First-principles data

Compound  Symmetry  Case  Theory  Remark  Highest optical phonon frequency at Γ [cm^-1]
ordered Sn₀.₁₂₅Ge₀.₁₂₅Si₀.₇₅  Pmm2, No. 25  +4.5% shear strain between [010] and [001]  DFT-PBEsol  without LO-TO splitting  482